DFT results

Within PBE, TbSF (P6<sub>3</sub>/mmc) is found to have a heat of formation of -2.95 eV per atom. Within r²SCAN, Ir<sub>3</sub>CrK<sub>2</sub>As<sub>4</sub> (C222) is found to have a heat of formation of -0.48 eV per atom. Within r2SCAN+rVV10, YRbSe<sub>2</sub> (R-3m) is found to have a heat of formation of -2.04 eV per atom. tetragonal TlSe was studied in r²SCAN, where its heat of formation equals -0.38 eV per atom. As measured, it has a formation enthalpy of -14.65 kcal/mol (298 K). V<sub>4</sub>NbHf (F-43m) was studied in PBE, where its heat of formation equals -0.01 eV per atom. CeLi<sub>3</sub>Sb<sub>2</sub> (P-3m1) was studied in r²SCAN, where its heat of formation equals -1.00 eV per atom. Be<sub>2</sub>ZnMg<sub>2</sub>Se<sub>5</sub> (P1) was studied in r2SCANh, where its heat of formation equals -1.14 eV per atom. Within HSE06, AgZnF3 (Pm-3m) is found to have a heat of formation of -1.91 eV per atom. Na3Au3Sb2 (R-3m) was studied in r2SCAN+rVV10, where its heat of formation equals -0.39 eV per atom. Within r²SCAN, EuSi<sub>2</sub> (I4<sub>1</sub>/amd) is found to have a heat of formation of -0.57 eV per atom. Within r2SCAN+U, CsPdVF6 (Imma) is found to have a heat of formation of -2.64 eV per atom. Within r2SCAN+rVV10, VLiK<sub>2</sub>Br<sub>6</sub> (C2/m) is found to have a heat of formation of -1.61 eV per atom. Zn2(NH2)P (Cm) was studied in r²SCAN, where its heat of formation equals -0.26 eV per atom. Within r²SCAN, Al<sub>4</sub>Pt<sub>13</sub>Y<sub>6</sub> (Im-3m) is found to have a heat of formation of -1.28 eV per atom. Within r2SCAN+rVV10, CsAuC<sub>2</sub>N<sub>2</sub> (R-3m) is found to have a heat of formation of -0.10 eV per atom. Within r2SCAN+rVV10, MoAgCs<sub>2</sub>Cl<sub>6</sub> (Fm-3m) is found to have a heat of formation of -1.66 eV per atom. Within r2SCAN+D4, S<sub>4</sub>Cl<sub>6</sub>O<sub>7</sub> (C2) is found to have a heat of formation of -0.77 eV per atom. Within r²SCAN, GaBeAuNb<sub>5</sub> (Fmmm) is found to have a heat of formation of -0.23 eV per atom. sodium cobalt diphosphate (#2) was studied in r²SCAN, where its heat of formation equals -2.22 eV per atom. Within r²SCAN, Ti<sub>2</sub>ZrN (Imma) is found to have a heat of formation of -1.08 eV per atom. ε-FeSi (spin polarization neglected) was studied in r²SCAN, where its heat of formation equals -0.27 eV per atom. As measured, FeSi (P213) has a formation enthalpy of -19.2 kcal/mol (298 K, listed as formation energy). Within r²SCAN, SrLaNi2As2 (P63/mmc) is found to have a heat of formation of -1.03 eV per atom. MnZnO<sub>2</sub> (P-4m2) was studied in r2SCAN+U, where its heat of formation equals -1.82 eV per atom. Within PBE, the lithium barium indium phosphide LiBaInP2 (P2_1/c) is found to have a heat of formation of -0.78 eV per atom.